Computed values

formula & symmetry & case & method & remark & result \\
\hline
CoFe$_{2}$ & Cmmm & - & PBEsol & - & electron phonon coupling lambda (carriers by spin, minority) 0.18; transport electron phonon coupling (carriers by spin, minority) 0.19 \\
InV(PO$_4$)$_2$ & C2/m, #12 & at 600 K & r²SCAN+U & - & lattice thermal conductivity 5.2 W/(m K); isotopically pure lattice thermal conductivity 5.2 W/(m K); lattice thermal conductivity in 100 nm grains 3.9 W/(m K); lattice thermal diffusivity 1.7 mm²/s; isochoric heat capacity 3.13 MJ/(m³ K); heat capacity weighted anharmonic linewidth percent of frequency 2.9 \\
Co$_{6}$Nb$_{7}$ μ phase & - & - & r2SCAN & - & rms displacement along one axis at 298 K (Nb) 0.069 Å; rms displacement along one axis at 298 K (Co) 0.069 Å \\
Ca2MoO5 & C2 & - & r2SCAN & - & largest longitudinal e 0.62 C/m²; largest longitudinal d 11.1 pC/N; largest shear d 13.1 pC/N; size of hydrostatic d 3.7 pC/N; largest longitudinal g 164 mV m/N; largest thickness coupling k2 6.1 % \\
InScS$_{2}$ & R3m & - & r2SCAN & - & largest clamped film e31f 1.13 C/m²; largest harvesting figure 1.4 GPa \\
Mg$_{2}$PN$_{3}$ & Cmc2$_{1}$ & - & r2SCAN & - & isochoric specific heat at 298 K 0.774 J/(g K) \\
Na$_{2}$FeSO$_{4}$F$_{3}$ & P2$_{1}$/m & - & r²SCAN+U & - & energy above hull 3 meV/atom; density 3.12 g/cm³ \\
pyrochlore Mn$_{2}$Tl$_{2}$O$_{7}$ & - & 300 K & r²SCAN+U & - & cubic forces at classical thermal displacements percent of harmonic 13; four phonon percent of heat carrying phonons scattering 14; tunnelling percent of conductivity 21 \\
Ag$_{2}$Y$_{2}$Se$_{3}$S & Cm & 300 K & r2SCAN & - & lattice thermal conductivity within one 100 nm grain (a) 1.1 W/(m K); lattice thermal conductivity within one 100 nm grain (b) 1.1 W/(m K); lattice thermal conductivity within one 100 nm grain (c) 0.97 W/(m K) \\
Bi$_{6}$ZrO$_{16}$P$_{2}$ & C2 & - & r2SCAN & signs depend on the cell's orientation & Pockels coefficient (r41) 0.34 pm/V; Pockels coefficient (r63) 0.11 pm/V \\
Cs$_{6}$OCl$_{4}$ & R$\bar{3}$c & - & r²SCAN+rVV10 and r²SCAN & - & electron Frohlich coupling 3.46; electron polaron binding 89 meV; electron polaron mass 0.90 m_e; mean longitudinal polar phonon 24 meV \\
FeSbSe & P2$_{1}$/c & - & r2SCAN & - & rms displacement along one axis at 0 K (Fe) 0.036 Å; rms displacement along one axis at 0 K (Sb) 0.033 Å; rms displacement along one axis at 0 K (Se) 0.035 Å \\